Calculated properties

H/Ge(111), reaction Ga(CH3)3(g) + H* → Ga(CH3)2* + CH4(g) (exchange with a surface group; the two bonds swap partners) at a surface Ge atom, 1.25 nm² cell
functional: transition-state theory on ωB97M-V//r2SCAN+rVV10 with a CCSD(T) cluster correction
remark: not checked against measurements
log10(rate/s⁻¹) per free site from the gas at 1 Torr, 300 °C: -7.1
log10(rate/s⁻¹) per free site from the gas at 1 Torr, 400 °C: -6.0
log10(rate/s⁻¹) per free site from the gas at 1 Torr, 500 °C: -5.1
lg(k/s⁻¹), adsorbed state → TS, at 300 °C: 1.5
lg(k/s⁻¹), adsorbed state → TS, at 400 °C: 3.0
lg(k/s⁻¹), adsorbed state → TS, at 500 °C: 4.2

O vacancy with added H and OH near the interface of SiO2 on Si0.5Ge0.5(001) strained to Si, 0.3 Å into the Si0.5Ge0.5 from interface 1
functional: HSE06
remark: one site in one model; shallow levels aren't counted; a lower structure may be missing
defect charge q stable over the whole Si₀.₅Ge₀.₅ bandgap: 0.00 e

interstitial H atom near the interface of a Si₃N₄ layer on Si(111), 5.4 Å into the amorphous Si3N4 from interface 1, bonded to 1 N at charge +1, bonded to 1 Si at charge -1
functional: HSE06
remark: one site in one model; its depth differs with its charge; this method missed its lab check
+1/-1 CTL with respect to the VBM of Si: 0.95 eV
energy from the +1/-1 defect level up to the conduction band minimum of silicon: 0.17 eV
Fermi level above the amorphous Si₃N₄ VBM at which charge states +1 and -1 have equal formation energy: 2.42 eV
Ec − E(+1/-1), amorphous Si₃N₄: 2.03 eV

ZrO₂(1̄11) (monoclinic, fluorinated surface, 18.0 F/nm²), ligand transfer F* + AlCl(CH3)2 → Cl* + AlF(CH3)2, which hands Cl to a top Zr atom (originally bonded to 5 F and 3 O; already with 2 Cl in place of as many F), 1.33 nm² cell
functional: r2SCAN+rVV10
remark: this method missed its lab check on barriers; the starting surface has a lower form; the surface is metastable, as it has a lower form
intrinsic activation energy (relative to the adsorbed reactant): 0.79 eV
transition state energy with respect to the separated reactants: -0.67 eV
transition-state energy relative to the adsorbed products: 0.35 eV

wurtzite zinc oxide, point defect Pt_Zn, charge -1, spin 1/2, about Cs symmetry, nucleus: O with 4 Zn at 1.94 to 1.99 Å, 3.18 Å from the atom with the most spin
functional: PBEsol on HSE06 geometries
isotropic hyperfine interaction with the oxygen-17 nucleus: -13.3 MHz
anisotropic ¹⁷O hyperfine coupling constant b (A∥ = a + 2b): -1.67 MHz
¹⁷O quadrupole coupling constant: 0.54 MHz
net unpaired spin inside the atomic Voronoi polyhedron: 0.013 electrons

rutile SnO2 (P42/mnm), Sc on Sn's site, charge +1, spin 1, about C2v symmetry, nucleus: Sn with 6 O at 2.06 to 2.08 Å, 3.61 Å from the atom with the most spin, mean of 4 alike
functional: PBEsol on HSE06 geometries
remark: not a gapped ground state in this method; the isotropic part lacks core polarization
isotropic component of the tin-119 hyperfine tensor: 21.4 MHz
anisotropic part (A∥ − a)/2 of the ¹¹⁹Sn hyperfine interaction: -0.50 MHz

amorphous oxide of In and Ga in the atomic ratio 2:1, In atom (bonded to 5 O; to 6 O without the defect; 3.56 Å from the defect) at an O vacancy (charge +2; the missing O was bonded to 2 In and 1 Ga; nearest metals In at 2.0 Å, In at 2.1 Å, Ga at 2.4 Å, In at 2.9 Å and Ga at 3.4 Å)
functional: r²SCAN
remark: not checked against measurements; a learned potential made the glass; includes a lasting rearrangement of the glass; without the cell's charged background, about 0.2 eV higher per unit of positive charge; with the core hole its sign may differ
initial-state In 1s core-level binding energy shift relative to the In average in the defect-free film: 0.01 eV
initial-state In 1s core-level binding energy shift relative to the same atom in the defect-free structure: 0.10 eV

Mo((CH3)3CN)2Cl2 adsorbed on Mo(110) precovered with 2.3 (CH3)3CN per nm², 1.75 nm² cell
functional: RPBE//rev-vdW-DF2
remark: the same calculation in rev-vdW-DF2 missed its lab check on clean surfaces; it may split as it lands
adsorption energy E_ads (negative = bound): 1.66 eV